DFT results

| Crystal | Space group | Method | Remark | Formation energy from the elements [eV atom⁻¹] |
|---|---|---|---|---|
| PtCuAl4 | P4/mmm | DFT (PBEsol) | - | -0.53 |
| Bi1 Sb1 Se1 Te2 | R3m | PBE+D3 | doubtful: it includes the strain energy of another functional's geometry | -0.24 |